DFT results

Calculations on the (10-10) surface of Pt2In3 (P-3m1) with r2SCAN+rVV10 yield a specific surface energy of 1.28 J/m2.
Calculations on the (110) surface of Ti5Si4 (P41212) with r2SCAN yield a specific surface energy of 2.04 J/m2.
With r2SCAN, we obtain for the (111) surface of TmAlSi (Cmcm) a specific surface energy of 1.40 J/m2.
Calculations on the (100) surface of Cu6TaNbTe8 (P-4m2) with r2SCAN+rVV10 yield a specific surface energy of 0.71 J/m2.
With r2SCAN+rVV10, we obtain for Sr2La2O5(001) (#64) a specific surface energy of 1.19 J/m2.
Calculations on Bi2SbTe3(0001) (#164) with r2SCAN+D4 yield a specific surface energy of 0.13 J/m2.
With PBEsol, we obtain for Sc5Si4(301) (#62) a specific surface energy of 1.51 J/m2.
With LDA, we obtain for SrPd5(30-31) (#191) a specific surface energy of 1.63 J/m2.
Calculations on Zr5N6(10-1) (#12) with LDA yield a specific surface energy of 1.49 J/m2.
With r2SCAN, we obtain for spinel CdV2O4(111) a specific surface energy of 1.41 J/m2.
Calculations on KBS2(0001) (#167) with r2SCAN yield a specific surface energy of 0.20 J/m2.
With r2SCAN, we obtain for the (10-1) surface of Mg4GaAl3Cr4S16 (P2/m) a specific surface energy of 1.04 J/m2.
Calculations on HfTiCdN(0001) (#164) with r2SCAN+rVV10 yield a specific surface energy of 1.80 J/m2.
With r2SCAN, we obtain for ThGeTe(001) (#139) a specific surface energy of 0.25 J/m2.
With r2SCAN, we obtain for LiPdTe(111) (#216) a specific surface energy of 0.59 J/m2.
Calculations on La2Pd5Ge2(001) (#123) with r2SCAN yield a specific surface energy of 1.19 J/m2.
Calculations on CuCd2InSe4(20-1) (#8) with r2SCAN+rVV10 yield a specific surface energy of 0.50 J/m2.
Calculations on LiSc2O(10-17) (#166) with r2SCAN yield a specific surface energy of 0.98 J/m2.
Calculations on the (010) surface of SrMg2Rh (Cmcm) with r2SCAN yield a specific surface energy of 0.60 J/m2.
With r2SCAN+rVV10, we obtain for Ag2ZnGeSe4(100) (#82) a specific surface energy of 0.55 J/m2.
With r2SCAN, we obtain for LaNi2Rh3(11-20) (#191) (without spin polarization) a specific surface energy of 2.04 J/m2.
With r2SCAN, we obtain for Ti3MoGa2(11-20) (#164) a specific surface energy of 2.22 J/m2.
Calculations on CuCd8Sb15(1-11) (#1) with r2SCAN+rVV10 yield a specific surface energy of 0.42 J/m2.
Calculations on the (01-15) surface of NiRh3Cd2 (R-3m) (no spin) with r2SCAN yield a specific surface energy of 1.65 J/m2.